Computed values

Ge(100)-(2×1), with one SH and one H on each dimer, and every SH on the same side of the row, etch step (*Ge)2(*GeH)Ge(SH) + HBr(g) → (*Ge)2GeBr(SH) + *GeH2 (HBr breaking the Ge-Ge dimer bond), at a site where one Ge atom starts bonded to S at 2.26, Ge at 2.45, Ge at 2.46, Ge at 2.50 Å, 1.28 nm² cell
functional: transition-state theory on r2SCAN+rVV10
remark: this method missed its lab check on barriers; a lower path may exist
log10 of the pseudo-first-order rate constant in s⁻¹ per free site, from the gas at 1 Torr and 25 °C: -11.3
log10 of the pseudo-first-order rate constant in s⁻¹ per free site, from the gas at 1 Torr and 250 °C: -5.2
log10 of the pseudo-first-order rate constant in s⁻¹ per free site, from the gas at 1 Torr and 600 °C: -1.9
log10(k/s⁻¹) from the adsorbed state at 25 °C: -6.7
log10(k/s⁻¹) from the adsorbed state at 250 °C: 1.7
log10(k/s⁻¹) from the adsorbed state at 600 °C: 6.3

(101)-oriented alpha-cristobalite SiO2 with a silanol number of 4.9 OH/nm2 (all single silanols), reaction O-SiHCl2* + H2 → O-SiH2Cl* + HCl (co-reactant's ligand exchange; following O-H* + SiHCl3 → O-SiHCl2* + HCl; the grafted Si is bonded to one O of the surface), cell area 1.63 nm²
functional: transition-state theory on HSE06-D3(BJ)//r2SCAN+rVV10
remark: r2SCAN+rVV10 missed its lab check on barriers
log_10 r for barrier crossing from the gas phase (r in s⁻¹ per unoccupied site, p = 1 Torr, T = 100 °C): -23.5
log_10 r for barrier crossing from the gas phase (r in s⁻¹ per unoccupied site, p = 1 Torr, T = 200 °C): -17.7
log_10 r for barrier crossing from the gas phase (r in s⁻¹ per unoccupied site, p = 1 Torr, T = 300 °C): -13.9
log_10 r for barrier crossing from the gas phase (r in s⁻¹ per unoccupied site, p = 1 Torr, T = 400 °C): -11.2

clean (111) surface of bixbyite In2O3, ligand transfer O* + POCl3 → O-POCl2* + Cl*, which hands Cl to a top In atom (originally bonded to 5 O), 1.78 nm² supercell
functional: transition-state theory on rev-vdW-DF2//r2SCAN+rVV10
remark: not checked against measurements; the ligand ends on another atom
log10 of the pseudo-first-order rate constant in s⁻¹ per free site, from the gas at 1 Torr and 350 °C: 4.2
log10 of the rate constant in reciprocal seconds for surmounting the barrier from the start of the path, at 150 °C: 8.2
log10 of the rate constant in reciprocal seconds for surmounting the barrier from the start of the path, at 250 °C: 9.0
log10 of the rate constant in reciprocal seconds for surmounting the barrier from the start of the path, at 350 °C: 9.5

fluorinated α-Al2O3(0001), with 15.3 F per nm², ligand transfer F* + GaCl3 → Cl* + GaFCl2, which hands Cl to a top Al atom (originally bonded to 3 O and 3 F), 1.37 nm² cell
functional: transition-state theory on HSE06-D3(BJ)//r2SCAN+rVV10
remark: r2SCAN+rVV10 missed its lab check on barriers; a surface atom is also pulled from its site; the products lie above the transition state
log10 of the pseudo-first-order rate constant in s⁻¹ per free site, from the gas at 1 Torr and 150 °C: -20.0
log10 of the pseudo-first-order rate constant in s⁻¹ per free site, from the gas at 1 Torr and 250 °C: -15.9
log10 of the pseudo-first-order rate constant in s⁻¹ per free site, from the gas at 1 Torr and 350 °C: -13.0
log10(k/s⁻¹) from the adsorbed state at 150 °C: -14.3
log10(k/s⁻¹) from the adsorbed state at 250 °C: -9.2
log10(k/s⁻¹) from the adsorbed state at 350 °C: -5.7

bare InP(110), etch step PF3(g) → F (on 1 In) + PF2 (on 1 P) (PF3 breaking its P-F bond), 1.47 nm² cell
functional: transition-state theory on ωB97M-V//r2SCAN+rVV10
remark: not checked against measurements; the saddle may be that of another motion
log10 of the pseudo-first-order rate constant in s⁻¹ per free site, from the gas at 1 Torr and 25 °C: -2.5
log10 of the pseudo-first-order rate constant in s⁻¹ per free site, from the gas at 1 Torr and 250 °C: -0.8
log10 of the pseudo-first-order rate constant in s⁻¹ per free site, from the gas at 1 Torr and 600 °C: 0.3
log10(k/s⁻¹) from the adsorbed state at 25 °C: 2.3
log10(k/s⁻¹) from the adsorbed state at 250 °C: 6.5
log10(k/s⁻¹) from the adsorbed state at 600 °C: 8.7

α-AlF3 (11-20), ligand transfer F* + SiHCl(CH3)2 → Cl* + SiHF(CH3)2, which hands Cl to a top Al atom (originally bonded to 5 F), 1.39 nm² supercell
functional: transition-state theory on rev-vdW-DF2//r2SCAN+rVV10
remark: r2SCAN+rVV10 missed its lab check on barriers; a lower path may exist; the products lie above the transition state
log10 of the pseudo-first-order rate constant in s⁻¹ per free site, from the gas at 1 Torr and 150 °C: 0.4
log10 of the pseudo-first-order rate constant in s⁻¹ per free site, from the gas at 1 Torr and 250 °C: 0.3
log10 of the pseudo-first-order rate constant in s⁻¹ per free site, from the gas at 1 Torr and 350 °C: 0.3
log10(k/s⁻¹) from the adsorbed state at 150 °C: 3.4
log10(k/s⁻¹) from the adsorbed state at 250 °C: 5.1
log10(k/s⁻¹) from the adsorbed state at 350 °C: 6.3

H-covered Si(111), reaction GeCl2(g) + H* → GeHCl2* (insertion in a surface bond) at a surface Si atom, 1.15 nm² cell
functional: transition-state theory on rev-vdW-DF2//r2SCAN+rVV10
remark: not checked against measurements
lg(r/s⁻¹) per free surface site, gas → TS, 1 Torr, 400 °C: -4.9
lg(r/s⁻¹) per free surface site, gas → TS, 1 Torr, 600 °C: -3.4
lg(r/s⁻¹) per free surface site, gas → TS, 1 Torr, 800 °C: -2.4
lg(r/s⁻¹) per free surface site, gas → TS, 1 Torr, 1000 °C: -1.7
log10(k/s⁻¹) from the adsorbed state at 400 °C: 3.5
log10(k/s⁻¹) from the adsorbed state at 600 °C: 5.4

otherwise clean GaP(110), reaction AsH3(g) + CH3* → AsH2* + CH4(g) (exchange with a surface group; the molecule's H atom bonds to the surface group's C atom, and the rest of the molecule stays on the surface) at a surface Ga atom, a neighbouring P is H-terminated, 1.25 nm² supercell
functional: transition-state theory on HSE06-D3(BJ)//r2SCAN+rVV10
remark: not checked against measurements
log_10 r for barrier crossing from the gas phase (r in s⁻¹ per unoccupied site, p = 1 Torr, T = 400 °C): 0.6
log_10 r for barrier crossing from the gas phase (r in s⁻¹ per unoccupied site, p = 1 Torr, T = 550 °C): 0.8
log_10 r for barrier crossing from the gas phase (r in s⁻¹ per unoccupied site, p = 1 Torr, T = 700 °C): 0.9
log10(k/s⁻¹) from the adsorbed state at 400 °C: 4.2
log10(k/s⁻¹) from the adsorbed state at 550 °C: 5.6
log10(k/s⁻¹) from the adsorbed state at 700 °C: 6.5

bare AlN(10-10), reaction C3H8(g) → CH(CH3)2* + H* (dissociative adsorption; CH(CH3)2 goes to the Al atom and H to the N atom) at two bonded surface atoms (bare Al and bare N), 1.23 nm² supercell
functional: transition-state theory on rev-vdW-DF2//r2SCAN+rVV10
remark: r2SCAN+rVV10 missed its lab check on barriers
lg(r/s⁻¹) per free surface site, gas → TS, 1 Torr, 1100 °C: 0.8
lg(r/s⁻¹) per free surface site, gas → TS, 1 Torr, 1350 °C: 1.1
lg(r/s⁻¹) per free surface site, gas → TS, 1 Torr, 1600 °C: 1.3
log10(k/s⁻¹) from the adsorbed state at 1100 °C: 9.9
log10(k/s⁻¹) from the adsorbed state at 1350 °C: 10.4

amorphous Si3N4 with 4.3 NH2 and 4.3 NH per nm², etch step (*N)2(*NH)SiF + HF(g) → (*N)(*NH)SiF2 + *NH (HF breaking the Si-N back bond (to *N)), at the Si that starts bonded to F at 1.61, N at 1.70, N at 1.78 and N at 1.82 Å, whose 1.78 Å bond breaks, 1.16 nm² cell
functional: transition-state theory on rev-vdW-DF2//r2SCAN+rVV10
remark: r2SCAN+rVV10 missed its lab check on barriers; a higher saddle may lie on the way; its edge-sharing tetrahedra may be unusually reactive; one patch of a glass that a learned potential made; one site of one small amorphous model; the surface is metastable, as it has a lower form
common logarithm of the rate in s⁻¹ per empty site for crossing the barrier from the gas at 1 Torr and 250 °C: -4.4
common logarithm of the rate in s⁻¹ per empty site for crossing the barrier from the gas at 1 Torr and 600 °C: -1.8

amorphous HfF4, ligand transfer F* + SiCl3(CH3) → Cl* + SiFCl2(CH3), which hands Cl to a top Hf atom (originally bonded to 6 F), 1.39 nm² supercell
functional: transition-state theory on ωB97M-V//r2SCAN+rVV10
remark: r2SCAN+rVV10 missed its lab check on barriers; one site of one small amorphous model
log10 of the pseudo-first-order rate constant in s⁻¹ per free site, from the gas at 1 Torr and 150 °C: -1.2
log10 of the pseudo-first-order rate constant in s⁻¹ per free site, from the gas at 1 Torr and 250 °C: -1.0
log10 of the pseudo-first-order rate constant in s⁻¹ per free site, from the gas at 1 Torr and 350 °C: -0.9
log10(k/s⁻¹) from the adsorbed state at 150 °C: 4.5
log10(k/s⁻¹) from the adsorbed state at 250 °C: 5.9
log10(k/s⁻¹) from the adsorbed state at 350 °C: 6.9

(111) diamond surface with H coverage, reaction SiH3(g) + H* → SiH4(g) (abstraction by a radical) at a surface C atom, 0.88 nm² supercell
functional: transition-state theory on r2SCAN+rVV10
remark: this method missed its lab check on barriers
lg(r/s⁻¹) per free surface site, gas → TS, 1 Torr, 700 °C: 2.6
lg(r/s⁻¹) per free surface site, gas → TS, 1 Torr, 900 °C: 3.0
lg(r/s⁻¹) per free surface site, gas → TS, 1 Torr, 1100 °C: 3.4